Relaxed structures from a DFT study of these cases:
- the reaction Cu* + SMe2(g) → Cu(SMe2)* at a top Cu atom (originally bonded to 4 Cl) on CuCl2(001)
- the reaction Cu(SMe2)* + 2 Cl* → Cu vacancy + CuCl2(SMe2)(g) at a top Cu atom (originally bonded to 4 Cl) on CuCl2(001)
- the reaction Cu* + 2 Cl* → Cu vacancy + CuCl2(g) at a top Cu atom (originally bonded to 4 Cl) on CuCl2(001)
- the reaction Cu* + 2 Cl* + SMe2(g) → Cu vacancy + CuCl2(SMe2)(g) at a top Cu atom (originally bonded to 4 Cl) on CuCl2(001)
- the etch reaction CuCl2(s) + SMe2(g) → CuCl2(SMe2)(g) of bulk CuCl2 (C2/m)
- a top Cu atom (originally bonded to 4 Cl) carrying 1 SMe2 on CuCl2(001)

They can include metastable forms and reference structures, such as a clean host or a free molecule. Learned potentials proposed many of the starting structures, and made any amorphous part.

A slab (C2Cl60Cu30H6S), relaxed in r2SCAN+rVV10 with the first 30 atoms held:
99
Lattice="13.0369 0 0 -2.5868 12.7777 0 0 0 27.5" pbc="T T F"
Cl 9.778 0.508 6
Cl 6.129 1.36 6
Cl 2.48 2.212 6.001
Cl 11.868 3.064 6
Cl 8.219 3.916 6
Cl 4.57 4.767 6.001
Cl 0.921 5.619 6
Cl 10.309 6.471 6
Cl 6.66 7.323 6.001
Cl 3.011 8.175 6
Cl -0.638 9.027 6
Cl 8.75 9.879 6
Cl 5.101 10.73 6
Cl 1.452 11.582 6
Cl -2.197 12.434 6.001
Cu 4.473 0.582 7.36
Cu 0.824 1.434 7.36
Cu 10.212 2.286 7.36
Cu 6.563 3.138 7.36
Cu 2.914 3.989 7.36
Cu -0.735 4.841 7.36
Cu 8.653 5.693 7.36
Cu 5.004 6.545 7.36
Cu 1.355 7.397 7.36
Cu 10.743 8.249 7.36
Cu 7.094 9.1 7.36
Cu 3.445 9.952 7.36
Cu -0.204 10.804 7.36
Cu 9.184 11.656 7.36
Cu 5.535 12.508 7.36
Cl 12.211 0.653 8.723
Cl 8.564 1.499 8.722
Cl 4.908 2.358 8.713
Cl 1.251 3.213 8.715
Cl 10.648 4.061 8.718
Cl 7.004 4.91 8.713
Cl 3.344 5.769 8.71
Cl -0.308 6.624 8.715
Cl 9.084 7.471 8.72
Cl 5.444 8.318 8.725
Cl 1.787 9.173 8.716
Cl -1.857 10.032 8.721
Cl 7.536 10.863 8.73
Cl 3.888 11.733 8.719
Cl 0.23 12.581 8.717
Cl 5.574 5.977 11.645
Cl 4.901 0.214 11.711
Cl 1.25 1.064 11.722
Cl 7.062 2.705 11.689
Cl 3.366 3.598 11.66
Cl -0.305 4.534 11.706
Cl 9.058 5.432 11.736
Cl 1.812 7.087 11.694
Cl 3.869 9.693 11.738
Cl 0.193 10.48 11.748
Cl 10.669 1.96 11.752
Cl 11.134 7.96 11.757
Cl 6.032 12.159 11.817
Cl 9.538 11.258 11.909
Cl 7.308 8.708 12.469
Cu 7.235 4.69 12.87
Cu 3.847 5.454 12.934
Cu 5.347 2.013 13.021
Cu 1.726 2.875 13.031
Cu 12.653 0.359 13.128
Cu 8.951 1.244 13.079
Cu 11.107 3.749 13.089
Cu 0.196 6.273 13.082
Cu 9.542 7.161 13.135
Cu 2.311 8.824 13.107
Cu -1.424 9.704 13.143
Cu 4.298 11.437 13.103
Cu 0.658 12.242 13.089
Cu 7.902 10.679 13.401
Cl 2.185 4.691 14.344
Cl 4.207 7.244 14.302
Cl 3.703 1.254 14.423
Cl 0.105 2.171 14.442
Cl 5.786 3.788 14.374
Cl 11.563 5.517 14.445
Cl 0.631 8.049 14.447
Cl 7.296 0.475 14.452
Cl 9.452 2.988 14.453
Cl 2.671 10.624 14.483
Cl -0.955 11.474 14.502
Cl 7.966 6.238 14.582
Cu 6.453 8.023 14.589
Cl 10.067 8.836 14.596
Cl 8.494 12.488 14.61
Cl 6.292 10.262 14.98
H 4.87 5.803 16.585
H 3.939 8.246 16.814
H 6.574 5.367 16.892
S 6.281 7.718 16.911
C 5.754 6.02 17.183
H 4.948 9.641 17.282
C 4.782 8.576 17.419
H 5.545 5.899 18.245
H 4.613 8.357 18.473

A slab (C2Cl60Cu30H6S, net moment 30 μB), relaxed in r2SCAN+rVV10 with the first 30 atoms held:
99
Lattice="13.0369 0 0 -2.5868 12.7777 0 0 0 27.5" pbc="T T F"
Cl 9.778 0.508 6
Cl 6.129 1.36 6
Cl 2.48 2.212 6.001
Cl 11.868 3.064 6
Cl 8.219 3.916 6
Cl 4.57 4.767 6.001
Cl 0.921 5.619 6
Cl 10.309 6.471 6
Cl 6.66 7.323 6.001
Cl 3.011 8.175 6
Cl -0.638 9.027 6
Cl 8.75 9.879 6
Cl 5.101 10.73 6
Cl 1.452 11.582 6
Cl -2.197 12.434 6.001
Cu 4.473 0.582 7.36
Cu 0.824 1.434 7.36
Cu 10.212 2.286 7.36
Cu 6.563 3.138 7.36
Cu 2.914 3.989 7.36
Cu -0.735 4.841 7.36
Cu 8.653 5.693 7.36
Cu 5.004 6.545 7.36
Cu 1.355 7.397 7.36
Cu 10.743 8.249 7.36
Cu 7.094 9.1 7.36
Cu 3.445 9.952 7.36
Cu -0.204 10.804 7.36
Cu 9.184 11.656 7.36
Cu 5.535 12.508 7.36
Cl 12.206 0.651 8.723
Cl 8.563 1.502 8.722
Cl 4.905 2.36 8.715
Cl 1.252 3.213 8.715
Cl 10.645 4.063 8.719
Cl 7.004 4.91 8.713
Cl 3.339 5.773 8.71
Cl -0.307 6.623 8.716
Cl 9.085 7.476 8.72
Cl 5.446 8.318 8.726
Cl 1.786 9.179 8.716
Cl -1.861 10.028 8.72
Cl 7.535 10.87 8.73
Cl 3.882 11.731 8.719
Cl 0.228 12.583 8.717
Cl 5.519 6.008 11.642
Cl 4.832 0.258 11.711
Cl 1.181 1.102 11.732
Cl 7.012 2.732 11.7
Cl 3.302 3.639 11.659
Cl -0.369 4.572 11.712
Cl 8.99 5.469 11.736
Cl 1.747 7.125 11.698
Cl 3.799 9.741 11.74
Cl 10.607 1.995 11.761
Cl 11.071 7.999 11.767
Cl 0.125 10.516 11.754
Cl 5.971 12.192 11.831
Cl 9.47 11.298 11.926
Cl 7.234 8.744 12.484
Cu 7.172 4.743 12.872
Cu 3.788 5.489 12.936
Cu 5.288 2.045 13.028
Cu 1.666 2.925 13.037
Cu 12.594 0.395 13.145
Cu 8.882 1.292 13.081
Cu 11.049 3.777 13.103
Cu 0.129 6.321 13.085
Cu 9.476 7.191 13.147
Cu 2.242 8.864 13.109
Cu -1.496 9.747 13.149
Cu 4.231 11.477 13.111
Cu 0.594 12.284 13.093
Cu 7.828 10.715 13.418
Cl 4.156 7.285 14.296
Cl 3.633 1.302 14.423
Cl 0.037 2.214 14.449
Cl 5.721 3.836 14.371
Cl 2.128 4.74 14.35
Cl 7.221 0.519 14.456
Cl 9.387 3.028 14.462
Cl 11.497 5.558 14.453
Cl 0.567 8.088 14.453
Cl 2.599 10.67 14.488
Cl -1.025 11.514 14.508
Cl 7.913 6.275 14.603
Cu 6.404 8.075 14.599
Cl 9.999 8.877 14.604
Cl 8.437 12.522 14.627
Cl 6.205 10.313 14.987
H 4.816 5.843 16.59
H 3.871 8.267 16.821
H 6.522 5.414 16.892
S 6.218 7.764 16.918
C 5.7 6.062 17.186
H 4.867 9.677 17.274
C 4.712 8.611 17.421
H 5.494 5.937 18.249
H 4.548 8.401 18.477

A slab (C2Cl60Cu30H6S, net moment 30 μB), relaxed in r2SCAN+rVV10 with the first 30 atoms held:
99
Lattice="13.0369 0 0 -2.5868 12.7777 0 0 0 27.5" pbc="T T F"
Cl 9.778 0.508 6
Cl 6.129 1.36 6
Cl 2.48 2.212 6.001
Cl 11.868 3.064 6
Cl 8.219 3.916 6
Cl 4.57 4.767 6.001
Cl 0.921 5.619 6
Cl 10.309 6.471 6
Cl 6.66 7.323 6.001
Cl 3.011 8.175 6
Cl -0.638 9.027 6
Cl 8.75 9.879 6
Cl 5.101 10.73 6
Cl 1.452 11.582 6
Cl -2.197 12.434 6.001
Cu 4.473 0.582 7.36
Cu 0.824 1.434 7.36
Cu 10.212 2.286 7.36
Cu 6.563 3.138 7.36
Cu 2.914 3.989 7.36
Cu -0.735 4.841 7.36
Cu 8.653 5.693 7.36
Cu 5.004 6.545 7.36
Cu 1.355 7.397 7.36
Cu 10.743 8.249 7.36
Cu 7.094 9.1 7.36
Cu 3.445 9.952 7.36
Cu -0.204 10.804 7.36
Cu 9.184 11.656 7.36
Cu 5.535 12.508 7.36
Cl 12.202 0.662 8.715
Cl 8.551 1.512 8.716
Cl 4.905 2.36 8.72
Cl 1.263 3.211 8.723
Cl 10.646 4.064 8.719
Cl 6.992 4.916 8.72
Cl 3.357 5.762 8.73
Cl -0.294 6.613 8.722
Cl 9.092 7.465 8.713
Cl 5.444 8.316 8.726
Cl 1.789 9.171 8.719
Cl -1.861 10.028 8.715
Cl 7.521 10.885 8.71
Cl 3.875 11.731 8.716
Cl 0.229 12.583 8.718
Cl 1.224 1.15 11.73
Cl 10.548 1.986 11.708
Cl 8.945 5.41 11.726
Cl 11.235 7.892 11.703
Cl 7.719 8.705 11.655
Cl 3.726 9.65 11.738
Cl 0.183 10.514 11.722
Cl 9.606 11.345 11.663
Cl 5.879 12.182 11.695
Cl 4.814 0.316 11.754
Cl 6.871 2.863 11.761
Cl -0.365 4.514 11.754
Cl 1.755 7.037 11.83
Cl 3.324 3.777 11.914
Cl 5.382 6.476 12.45
Cu 9.296 7.335 12.872
Cu 12.569 0.318 13.035
Cu -1.485 9.716 13.04
Cu 7.897 10.504 12.953
Cu 8.94 1.144 13.084
Cu 5.257 2.053 13.147
Cu 1.594 2.886 13.138
Cu 11.012 3.73 13.098
Cu 7.357 4.584 13.135
Cu -0.027 6.346 13.075
Cu 2.104 8.891 13.105
Cu 4.283 11.345 13.114
Cu 0.593 12.281 13.1
Cu 3.566 5.511 13.391
Cl 6.198 9.812 14.309
Cl 8.294 12.296 14.346
Cl 7.287 0.375 14.449
Cl -0.091 2.059 14.445
Cl 9.354 2.935 14.449
Cl 9.881 8.932 14.378
Cl -1.078 11.488 14.43
Cl 3.619 1.249 14.509
Cl 11.416 5.503 14.46
Cl 0.414 8.121 14.455
Cl 2.575 10.644 14.49
Cl 5.799 3.747 14.601
Cl 1.931 4.554 14.621
Cl 7.939 6.285 14.589
Cu 5.879 7.428 14.553
Cl 3.663 7.179 14.967
S 6.342 7.813 16.813
H 5.239 9.889 16.976
H 6.507 5.489 17.206
H 4.086 8.549 17.217
H 4.812 6.032 17.328
C 5.081 8.923 17.451
C 5.845 6.265 17.585
H 5.219 9.008 18.528
H 5.965 6.359 18.664

A slab (C2Cl60Cu30H6S, net moment 30 μB), relaxed in r2SCAN+rVV10 with the first 30 atoms held:
99
Lattice="13.0369 0 0 -2.5868 12.7777 0 0 0 27.5" pbc="T T F"
Cl 9.778 0.508 6
Cl 6.129 1.36 6
Cl 2.48 2.212 6.001
Cl 11.868 3.064 6
Cl 8.219 3.916 6
Cl 4.57 4.767 6.001
Cl 0.921 5.619 6
Cl 10.309 6.471 6
Cl 6.66 7.323 6.001
Cl 3.011 8.175 6
Cl -0.638 9.027 6
Cl 8.75 9.879 6
Cl 5.101 10.73 6
Cl 1.452 11.582 6
Cl -2.197 12.434 6.001
Cu 4.473 0.582 7.36
Cu 0.824 1.434 7.36
Cu 10.212 2.286 7.36
Cu 6.563 3.138 7.36
Cu 2.914 3.989 7.36
Cu -0.735 4.841 7.36
Cu 8.653 5.693 7.36
Cu 5.004 6.545 7.36
Cu 1.355 7.397 7.36
Cu 10.743 8.249 7.36
Cu 7.094 9.1 7.36
Cu 3.445 9.952 7.36
Cu -0.204 10.804 7.36
Cu 9.184 11.656 7.36
Cu 5.535 12.508 7.36
Cl 12.206 0.651 8.723
Cl 8.563 1.502 8.722
Cl 4.905 2.361 8.715
Cl 1.251 3.213 8.715
Cl 10.645 4.063 8.719
Cl 7.004 4.911 8.713
Cl 3.339 5.773 8.709
Cl -0.307 6.624 8.716
Cl 9.085 7.476 8.72
Cl 5.446 8.318 8.726
Cl 1.786 9.179 8.715
Cl -1.861 10.028 8.72
Cl 7.535 10.87 8.73
Cl 3.882 11.732 8.718
Cl 0.228 12.584 8.717
Cl 5.519 6.008 11.642
Cl 4.829 0.259 11.711
Cl 1.178 1.103 11.733
Cl 7.01 2.734 11.701
Cl 3.301 3.639 11.656
Cl -0.37 4.573 11.715
Cl 8.989 5.471 11.739
Cl 1.746 7.125 11.696
Cl 3.797 9.743 11.74
Cl 10.606 1.995 11.761
Cl 11.069 8 11.767
Cl 0.121 10.519 11.756
Cl 5.97 12.193 11.834
Cl 9.467 11.296 11.924
Cl 7.229 8.744 12.487
Cu 7.171 4.744 12.875
Cu 3.785 5.488 12.933
Cu 5.285 2.045 13.03
Cu 1.666 2.925 13.036
Cu 12.591 0.392 13.144
Cu 8.881 1.295 13.083
Cu 11.046 3.777 13.104
Cu 0.128 6.323 13.085
Cu 9.473 7.194 13.148
Cu 2.238 8.866 13.107
Cu -1.5 9.748 13.149
Cu 4.229 11.478 13.111
Cu 0.593 12.287 13.095
Cu 7.829 10.714 13.421
Cl 2.125 4.741 14.349
Cl 4.152 7.286 14.293
Cl 3.631 1.303 14.426
Cl 0.036 2.213 14.446
Cl 5.721 3.836 14.372
Cl 7.22 0.519 14.458
Cl 9.385 3.03 14.466
Cl 11.495 5.559 14.452
Cl 0.564 8.091 14.452
Cl 2.598 10.671 14.488
Cl -1.024 11.512 14.509
Cl 7.911 6.276 14.605
Cu 6.398 8.074 14.6
Cl 9.997 8.878 14.607
Cl 8.435 12.523 14.629
Cl 6.203 10.312 14.988
H 4.807 5.842 16.57
H 3.87 8.297 16.793
H 6.507 5.41 16.901
S 6.208 7.761 16.919
C 5.682 6.06 17.181
H 4.875 9.682 17.302
C 4.704 8.615 17.418
H 5.458 5.938 18.24
H 4.518 8.379 18.465

A molecule (C2Cl2CuH6S, net moment 1 μB), relaxed in r2SCAN+rVV10:
12
C2Cl2CuH6S
Cu 0.062 -1.475 -1.511
Cl -0.156 -0.254 -3.208
Cl -0.061 -3.292 -0.455
S 0.836 -0.091 0.069
C -0.191 -0.452 1.504
C 0.24 1.552 -0.366
H -1.245 -0.369 1.247
H 0.033 -1.473 1.8
H 0.07 0.248 2.297
H 0.47 2.227 0.458
H -0.828 1.529 -0.569
H 0.77 1.852 -1.265
